DFT results

When Sr2PdCu3As4 [P-4m2] is calculated with r2SCAN meta-GGA, the Pd 4d orbital occupancy per atom is 9.4, the centroid of the occupied Pd 4d PDOS (EF = 0) is -3.16 eV, the Cu 3d orbital occupancy per atom is 9.7, the centroid of the occupied Cu 3d PDOS (EF = 0) is -3.29 eV, the As 4s orbital occupancy per atom is 1.8 and the centroid of the occupied As 4s PDOS (EF = 0) is -11.23 eV. When Zr6Rh2N [C2/m] is calculated with r2SCAN meta-GGA, the bare plasma frequency ωpl is 2.92 eV, the vF,rms is 2.68 ×10⁵ m/s, the figure of merit ρ0λ is 16.7 ×10⁻¹⁶ Ω m², the smallest principal plasma frequency is 2.62 eV, the maximum plasma frequency is 3.38 eV and the best-axis ρλ is 13.4 ×10⁻¹⁶ Ω m².